When the reaction Sc* + 3 F* + SiI4(g) → Sc vacancy + ScF2I(g) + SiFI3(g) at a top Sc atom (originally bonded to 6 F) on ScF3(100) at its sixfold site (1.62 nm² cell) is calculated with r²SCAN+rVV10 (remark: this method missed its lab check on which materials etch; includes a rearrangement of the surface; the vacancy's form may be peculiar to r2SCAN+rVV10), the overall reaction energy per atom removed is 4.16 eV.
We ran RPBE on an isolated Sb adatom on Os(0001) (remark: the same calculation in r2SCAN+rVV10 missed its lab check on barriers) and found that its minimum activation energy for surface diffusion by hopping is 0.197 eV.
We ran HSE06 on interstitial O near the interface of GeO2 on Ge(001) (1.2 Å into the Ge from interface 1, bonded to 2 Ge at charge 0, bonded to 2 Ge at charge -2) (remark: one site in one model; its rebonding leaves an atom further out short of a bond; its depth differs with its charge) and found that its net spin polarization N↑ − N↓ in charge state -2 is 0.00 μ_B, its d_min of the O atom (bond to Ge, q = -2) is 1.791 Å and its intrinsic atomic orbital (IAO) partial charge of O in charge state -2 is -0.85 e.
When a surface O atom (bonded to Ti; accepting an H bond from N, accepting 2 H bonds from O; 0.2 Å below the adsorbate-free surface's top heavy atom) beside reacted trimethyl(pyrrolidino)silane (turned into C7H18NSi (with H from the slab, with no bond to the surface)) on OH-terminated anatase TiO2(001) (4.7 terminal OH nm⁻²) (adsorbate coverage of 0.78 per nm²) is calculated with r²SCAN+rVV10 (remark: the real surface's full reconstruction is left out; other products may be lower), the bond distance R(O–Ti) is 1.72 Å, the length of the shortest hydrogen bond accepted from O (H to acceptor) is 1.53 Å and the d(H···A) of the H-bond accepted from N is 1.60 Å.
We ran HSE06 on r²SCAN geometries on an O atom (bonded to 1 In, 1 Ga and 1 Zn; 3.92 Å from the defect) at an O vacancy with one H 3.9 Å away (charge -1; as H on metal; the missing O was bonded to 1 In and 2 Ga; the metals nearest to the vacant site are In at 1.4 Å, Ga at 1.7 Å, Zn at 2.2 Å, Ga at 2.8 Å and Zn at 3.6 Å) in amorphous In-Ga-Zn oxide (In:Ga:Zn = 1:2:1) (remark: such values missed their lab check; a learned potential made the glass; metals trap two of the electrons, and in HSE06 such forms are almost never as stable as charge +1; the sign means little, as η is near 1) and found that its ¹⁷O quadrupolar coupling constant C_Q is -3.38 MHz.
When a Ge substitutional on Ga adjacent to a Li substitutional on Ga in hexagonal gallium nitride (net charge 0, electron spin 1/2, roughly Cs local symmetry) is calculated with PBEsol on HSE06 geometries, the total gallium spin population is 0.00 electrons, the total germanium spin population is 0.00 electrons, the total lithium spin population is 0.02 electrons and the total nitrogen spin population is 0.98 electrons.
We ran r²SCAN+rVV10 on one Ca atom on free-standing monolayer 1H-MoS2 with three empty S columns about one ring (where it lands) and found that its q_Bader(Ca) is 1.50 e, its Hirshfeld magnetic moment of Ca is 0.00 μ_B, its total magnetic moment is 0.0 μ_B, its nearest-neighbour Ca–S distance is 2.88 Å and its nearest-neighbour Ca–Mo distance is 3.04 Å.
We ran HSE06 ΔSCF on r²SCAN+rVV10 geometries on a Cl atom (bonded to Si; Cl-Si 2.11 Å; one of 4 alike) of intact adsorbed Si2Cl6 on adsorbate-free (100) surface of Si0.5Ge0.5 with p(2×2)-ordered tilted dimers (adsorbate coverage of 0.82 per nm²) (remark: its lab check passed, but had no case like this; one random arrangement of the alloy; at best metastable, as a reacted form is lower) and found that its Cl 2p3/2 binding energy (referenced to the vacuum level of the adsorbate-free surface, calibrated to one measured line) is 203.97 eV.
We ran LDA on r²SCAN+rVV10 geometries on a short-circuited W(110)/ZrO2(001)/W(110) capacitor with a polar Pca2_1 film (8 cation planes thick, bcc W strained to fit the film, abrupt single-domain model, polarization counted from cubic fluorite, with 1/2 O added for each outermost cation at its top interface) (remark: not checked against measurements; such voltages were far off in lab checks, mostly with the wrong sign) and found that its Vbi at D = 0 (top electron barrier minus bottom) is -0.30 V.
We ran rev-vdW-DF2//r²SCAN+rVV10 on the etch step (*O)3Si(CH3) + HF(g) + H2O(g) → (*O)3SiF + CH4(g) + H2O(g) (HF replacing CH3, with H2O as the proton's relay) on α-cristobalite SiO2(101) surface with 4.9 single silanols/nm² (1.63 nm² slab model) (remark: not checked against measurements; other bonds change too) and found that its net energy change from isolated reactants to isolated products is -1.26 eV, its adsorbed product complex energy with respect to the isolated reactants is -1.69 eV and its energy required to desorb both gaseous products is 0.43 eV.
When an O atom (bonded to 1 In and 3 Zn; 3.62 Å from the defect) at interstitial H (charge +1; as a hydroxyl; nearest metals Zn at 2.5 Å, Zn at 2.6 Å, Zn at 2.6 Å, Zn at 2.7 Å and Zn at 2.9 Å) in amorphous In-Zn-O with In:Zn = 1:2 is calculated with LAK on r²SCAN geometries (remark: such values missed their lab check; a learned potential made the glass), the ¹⁷O quadrupolar coupling constant C_Q is -1.91 MHz.
When a surface Al atom (bonded to 6 Ru and 4 Al, and to 2 C and Co of the adsorbate; 0.2 Å below the adsorbate-free surface's top heavy atom) beside intact adsorbed dicobalt hexacarbonyl tert-butylacetylene on clean RuAl(110) surface (adsorbate coverage of 1.00 per nm²) is calculated with r²SCAN+rVV10 (remark: partly dissociated, with a bond stretched by over 18%; at best metastable, as a reacted form is lower), the shortest Al-Ru bond distance is 2.45 Å, the longest Al–Ru bond is 2.71 Å, the min. Al-Al bond distance is 2.84 Å, the longest Al–Al bond length is 3.01 Å, the length of the shortest aluminum–carbon bond to the adsorbate is 2.26 Å and the longest surface–adsorbate Al–C bond is 2.37 Å.
We ran r²SCAN on an O atom (bonded to 2 In and 1 Ga; 2.71 Å from the defect) at interstitial H (charge -1; as a hydroxyl; nearest metals Zn at 2.4 Å, In at 2.5 Å, Zn at 2.6 Å, Zn at 3.0 Å and In at 3.0 Å) in amorphous In-Ga-Zn oxide (In:Ga:Zn = 2:1:2) (remark: not checked against measurements; a learned potential made the glass; it may ionize in a larger cell; metals trap two of the electrons, and in HSE06 such forms are almost never as stable as charge +1; includes a lasting rearrangement of the glass; without the cell's charged background, about 0.2 eV higher per unit of positive charge; with the core hole its sign may differ) and found that its initial-state oxygen 1s core-electron binding energy minus its mean value in the film without defects is 0.01 eV and its O 1s BE shift (initial state only, same atom, defective minus pristine) is 0.03 eV.
We ran ωB97X-D3(BJ) on the gas-phase ligand exchange Ir(acac)(cod) + AlCl3 → Ir(cod)Cl + Al(acac)Cl2 (acac: acetylacetonate, cod: 1,5-cyclooctadiene) and found that its ΔSr(T = 298 K, P = 1 bar) is 20.9 J/(mol K) and its zero-point energy correction to the reaction enthalpy is 0.3 kJ/mol.
We ran r²SCAN on a substitutional Pt atom adjacent to an interstitial C atom in diamond cubic silicon (Fd-3m) (spin state with total moment 1 μB for defect charge +1 and 0 μB for defect charge 0, metastable form of the defect at charge +1) (remark: the same atoms are lower as another defect; the spin is unsure; such barriers missed their lab check, and real ones can be far lower) and found that its Marcus barrier for electron capture in charge state +1 is 1.80 eV, its classical barrier to hole trapping by the defect in charge state 0, from configuration-coordinate curves is 0.01 eV and its activation barrier for capture of a hole at charge 0, Marcus model is 0.01 eV.
We ran HSE06 on an O vacancy near the interface of SiO2 on GaN(1-100) (3.9 Å into the amorphous SiO2 from interface 1, at a site bonded to 2 Si, Fermi level at the VBM of GaN, against O2 molecules) (remark: one site in one model; not checked against measurements) and found that its ΔEf, charge state +2 is 3.13 eV, its ΔEf, charge state +1 is 4.62 eV and its ΔEf, charge state 0 is 4.99 eV.
When a Cl substitutional on S in 2H-tungsten disulfide (spin magnetic moments of 0 and 1 μB in charge states +1 and 0, respectively) is calculated with r²SCAN (remark: such energies were too low in their lab check), the vertical photoionization energy for electron emission from charge state 0 is 0.46 eV and the vertical emission energy for radiative hole capture at charge state 0 is 0.63 eV.
We ran HSE06 on Co on In's site in bixbyite In2O3 (Ia-3) (S6-symmetric In site, charge +1, 1 unpaired electron) and found that its Co–O interatomic distance (6 closest O neighbours) is 1.94 Å and its Co–O bond-stretching force constant (6 nearest O neighbours) is 3.6 eV/Å².
When an O vacancy (1.7 Å into the monoclinic HfO2(010) from the electrode's outer plane; nearest its centre are Hf at 2.0 Å, Mo at 2.1 Å and Mo at 2.2 Å) in a stack of Mo(110)/m-HfO2(010)/Mo(110) stack with 5.6 extra O atoms per nm² is calculated with PBEsol on r²SCAN geometries (remark: atoms' shifts narrowly missed their lab check; one small model of the interface), the O 1s ΔBE due to the defect (initial state, single atom, r = 3.4 Å from the defect centre) is 0.00 eV, the Mo 3d ΔBE due to the defect (initial state, single atom, r = 3.7 Å from the defect centre) is -0.01 eV, the O 1s ΔBE due to the defect (initial state, single atom, r = 3.7 Å from the defect centre) is 0.04 eV, the O 1s ΔBE due to the defect (initial state, single atom, r = 3.8 Å from the defect centre) is 0.05 eV and the Hf 4f ΔBE due to the defect (initial state, single atom, r = 3.9 Å from the defect centre) is 0.00 eV.
When the gas-phase ligand exchange MoH3Cl + AlH3 → MoH4 + AlH2Cl is calculated with collision-limit rate theory on ωB97M-V//ωB97X-D3(BJ) (remark: not checked against measurements; no saddle was found, and the real rate may be far lower; the pair may be trapped as a complex), the log10 of an upper bound on the high-pressure-limit rate coefficient in cm³ molecule⁻¹ s⁻¹ at 100 °C is -9.4, the log10 of an upper bound on the high-pressure-limit rate coefficient in cm³ molecule⁻¹ s⁻¹ at 200 °C is -9.4, the log10 of an upper bound on the high-pressure-limit rate coefficient in cm³ molecule⁻¹ s⁻¹ at 300 °C is -9.4 and the log10 of an upper bound on the high-pressure-limit rate coefficient in cm³ molecule⁻¹ s⁻¹ at 400 °C is -9.4.
We ran binary-encounter-Bethe (BEB) theory on G0W0 levels//ωB97X-D3(BJ) on gaseous ReBr (name: rhenium monobromide) (remark: not checked against measurements; a ground state's spin is unsure) and found that its total electron ionization (EI) cross-section maximum is 10.8 Å² and its position of the maximum in the electron ionisation cross-section is 60 eV.
When ligand dissociation Rh(C2H4)(acac)* → acac* + Rh(C2H4)* on the (100) facet of Rh (acac: acetylacetonate) is calculated with RPBE//rev-vdW-DF2 (remark: this method puts whole depositions too far uphill), the reaction energy for separately adsorbed reactants and products is -0.02 eV.
When B at the coincidence interface of Mo(110) with TiN(001) (one solute atom per 0.84 nm², matched at 12:10 surface cells, rotated by 26.2°, TiN strained by -1.9% and -4.1%) is calculated with r²SCAN (remark: not checked against measurements; an idealized interface, with no sites tried inside the TiN; the fracture surfaces are metastable), the ΔEFS of an interstitial solute, bulk Mo site to TiN fracture surface (negative if bound) is 0.04 eV.
When the reaction of MoO2(OH)-NHMoO2OH (a model cluster for the oxidized molybdenum nitride surface) with H2O2 in water that breaks the Mo–N bond without O–O cleavage (1 M etchant, 3 more waters treated explicitly, bond from the metal to the incoming group forms first) is calculated with PBE0-D3(BJ)/SMD//B3LYP-D4 (remark: this method missed its lab check; includes the metal's uptake of water; the metal may hold too few waters; forms with a further bridge, which can be much lower, were left out), the Gibbs free energy of the product complex relative to the separated reactants at 25 °C is -84.7 kJ/mol.
When a Ga atom (neighbours O at 1.91, 1.92, 1.96 and 1.98 Å; H at 1.66 Å; nearest metal Zn at 2.84 Å; 1.66 Å from the defect) at interstitial H (charge -1; as H on metal; nearest metals Ga at 1.7 Å, Zn at 1.8 Å, Zn at 2.3 Å, Ga at 2.4 Å and Ga at 3.5 Å) in In-Ga-Zn oxide (amorphous, 1:1:2 metal atomic ratio) is calculated with r²SCAN (remark: not checked against measurements; a learned potential made the glass; usually not the lowest form at this charge; without the cell's charged background, about 0.2 eV higher per unit of positive charge; with the core hole its sign may differ), the initial-state gallium 1s core-electron binding energy minus its mean value in the film without defects is 0.02 eV and the Ga 1s BE shift (initial state only, same atom, defective minus pristine) is -0.22 eV.
When atomic I adsorbed on Si-terminated CoSi2(111) precovered with 4.0 (Cp) per nm² (lateral cell area: 1.49 nm²) is calculated with rev-vdW-DF2 (remark: the layer rearranges into a higher form than its reference, and a lower one may exist; the layer has a lower arrangement that the search missed), the net Bader charge of the adsorbate is -0.30 e, the Δφ on adsorption is 0.17 eV and the largest harmonic frequency of the adsorbed species is 106 cm^-1.
We ran HSE06 on r²SCAN geometries on an O atom (bonded to 2 Ga and 1 Zn; 1.75 Å from the defect) at interstitial H (charge +1; as a hydroxyl; nearest metals Ga at 2.4 Å, Zn at 2.4 Å, Ga at 2.7 Å, Ga at 2.7 Å and Zn at 2.9 Å) in amorphous Ga-Zn-O with Ga:Zn = 1:1 (remark: such values missed their lab check; a learned potential made the glass; includes a lasting rearrangement of the glass) and found that its ¹⁷O quadrupolar coupling constant C_Q is -4.29 MHz.
We ran LAK on r²SCAN geometries on diamond-structure Si (Fd-3m) in which Mn replaces 1.56% of the atoms (N_Mn = 7.7×10²⁰ cm⁻³) (periodic doping, neutral charge state, lattice vectors held at pristine r2SCAN values, -43m symmetry at the dopant, SOC off) (remark: not checked against measurements; the valence band edge is ill-defined) and found that its computed mean energy of the 2nd-lowest spin-majority impurity band within the band gap above the VB edge is 0.59 eV, its computed lower edge of the second-lowest majority-spin in-gap impurity band relative to the valence band maximum is 0.46 eV, its computed upper edge of the second-lowest majority-spin in-gap impurity band relative to the VBM is 0.81 eV, its band filling of the second-lowest majority-channel impurity band inside the gap is 6 %, its fraction of the second-lowest majority-spin impurity band in the gap localized on Mn is 29 % and its weight of the second-lowest majority-spin in-gap impurity band on the atoms neighboring Mn is 28 %.
When interstitial H near the interface of SiO2 on relaxed Si0.5Ge0.5(001) (8.6 Å into the Si0.5Ge0.5 from interface 1, bonded to 2 Si at charge +1, bonded to 1 Si at charge -1, Fermi level at the VBM of Si0.5Ge0.5, against H2 molecules) is calculated with HSE06 (remark: one site in one model; not checked against measurements), the ΔEf, charge state +1 is 1.11 eV, the ΔEf, charge state 0 is 1.76 eV and the ΔEf, charge state -1 is 1.86 eV.
When the recoil ejection of WF from the surface of initially clean W(110) with 1.2 F atoms added per nm² (outward-normal kick to the whole WF group incl. shared ligands, 10 W-W and 1 F-W bonds to the surface, W 1.62 Å below the highest atom, 0.85 nm² cell, 0 K, single trajectory at 11.43 eV recoil) is calculated with r²SCAN molecular dynamics, the attractive force drawing WF back to the surface after 16.26 fs is 3.15 eV/Å, the attractive force drawing WF back to the surface after 33.6 fs is 2.98 eV/Å, the attractive force drawing WF back to the surface after 51.79 fs is 4.23 eV/Å, the attractive force drawing WF back to the surface after 72.48 fs is 3.55 eV/Å, the attractive force drawing WF back to the surface after 98.46 fs is 3.22 eV/Å and the attractive force drawing WF back to the surface after 131.09 fs is 2.29 eV/Å.
We ran r²SCAN ΔSCF on r²SCAN+rVV10 geometries on a surface Zr atom (bonded to 6 O, and to I of the adsorbate; 1.2 Å below the adsorbate-free surface's top heavy atom; one of 2 alike) beside intact adsorbed SiH2I2 on bare monoclinic ZrO2(-111) (coverage 0.75 per nm²) (remark: its lab check passed, but had no case like this; partly dissociated, with a bond stretched by over 18%; its calibration, in a metal, may not carry over; at best metastable, as a reacted form is lower; less sure for a transition metal in a compound) and found that its Zr 3d5/2 binding energy (referenced to the vacuum level of the adsorbate-free surface, calibrated to one measured line) is 186.82 eV.
We ran r²SCAN on an O atom (bonded to 3 Ga; 2.79 Å from the defect) at an O vacancy holding two H (charge +2; as one H on metal and a hydroxyl; the missing O was bonded to 3 Ga; nearest metals Ga at 1.8 Å, Ga at 2.1 Å, Ga at 2.1 Å, Ga at 3.1 Å and Ga at 3.6 Å) in amorphous In-Ga oxide (In:Ga = 1:5) (remark: such values missed their lab check; a learned potential made the glass) and found that its ¹⁷O quadrupolar coupling constant C_Q is 4.23 MHz and its EFG tensor asymmetry is 0.39.